DFT results

Formula; Symmetry; Case; experiment; Theory; Remark; Result
Hf2TiSe6; C2/m, monoclinic; -; -; PBE+D3(BJ); -; volume per atom 23.0 Å3/atom
wurtzite MgO; P63mc, hexagonal; (10-10) slab, 11.4 Å thick film; MgO (Fm-3m): mean surface energy = 1.2 J/m² (approximate experimental value); PET-OMAD-S (machine-learned potential); -; surface energy σ 1.40 J m-2
NaCl-type SnSe; -; (1 1 0) slab, 18.9 Å thick film; SnSe (Pnma): work function = 3.9 eV; r2SCAN; -; WF 4.18 eV
ordered Sn0.5Si0.5O2; Cmmm, orthorhombic; In atom occupying a Sn lattice site, 1-in-4 replacement; -; r2SCAN; -; "unit-cell edge length a 6.293 Å; lattice constant b 6.491 Å; c-axis lattice parameter 2.947 Å; average distance from the dopant site to its 6 nearest neighbors 2.102 Å; per-atom volume change ΔV/V_0 1.506 %"
TaVN; P4/nmm; neutral N interstitial, 24-atom cell; -; r2SCAN; -; mean density of states in a window of roughly ±0.4 eV centred on E_F 0.401 states/eV per atom
RuNiGeSi; Pmn21, orthorhombic; (0 1 0) slab, 11.0 Å thick film; -; PBEsol; -; calculated energy band gap 0.00 eV
ordered Ga0.5Al0.5Sb; Cm, monoclinic; (0 1 0) slab, 6.6 Å thick film; -; PBE; -; "⟨d_NN⟩ 2.689 Å; separation of the film's two opposite outermost atomic planes 4.938 Å; smallest interatomic separation 2.674 Å"
Hf2ZrTiN4; Pmm2; -; -; PBE; -; mean density of states in a window of roughly ±0.4 eV centred on E_F 0.349 states/eV per atom
alpha-PbF2; -; (0 0 1) slab, 11.5 Å thick film; -; r2SCAN; -; surface energy σ 0.26 J m-2
ordered GaTe0.5Se0.5; P3m1, trigonal; neutral Ga antisite on the Te site (site 2 of 2), pure-element reservoirs, 32-atom supercell; -; PBE+D3(BJ); doubtful; formation energy E_f 2.03 eV
MgNi2AgGe2; Pmn21, orthorhombic; -; -; PBE; -; "unit-cell edge length a 4.048 Å; lattice constant b 6.637 Å; c-axis lattice parameter 6.852 Å; calculated density 7.123 g/cc; ⟨d_NN⟩ 2.514 Å; smallest interatomic separation 2.393 Å"
Pd2BiSb; P-6m2; (11-20) surface, 10.5 Å film; -; r2SCAN+rVV10; -; mean density of states in a window of roughly ±0.2 eV centred on E_F 0.479 states/eV per atom